1. Zn$_5$MgS$_3$Te$_3$ (P3m1), neutral missing Zn atom (site 4 of 5), 36 atoms per supercell, pure elements as reference: r2SCAN E$_{form}$ 2.32 eV